Simulation summary

Within r²SCAN+U, V2OF3 (Amm2, No. 38) is found to have a ρ_calc of 4.15 g/cm³ and a formation energy with respect to competing phases of 18 meV/atom.

Cs3RbBr4 (Im-3m) was studied in r²SCAN+rVV10, where its ρ_calc equals 4.43 g/cm³, its formation energy with respect to competing phases equals 8 meV/atom and its cohesive energy of the solid equals 3.17 eV/atom.

Lu2Te5O13 (P-1, No. 2) was studied in r²SCAN+D4, where its ρ_calc equals 6.71 g/cm³ and its formation energy with respect to competing phases equals -2 meV/atom.

Be2CaAsP (Pnma, No. 62) was studied in r²SCAN, where its ρ_calc equals 3.33 g/cm³, its formation energy with respect to competing phases equals 55 meV/atom and its cohesive energy of the solid equals 3.94 eV/atom.